Compound  Space group  System  Functional  Remark  Equilibrium activation enthalpy of vacancy-assisted diffusion, with its most stable site as the zero of energy [eV]
hexagonal Zr  P6₃/mmc, no. 194  solute Ca atoms  optB86b-vdW on r2SCAN geometries  the same calculation in r2SCAN missed its lab check on differences between solutes  2.63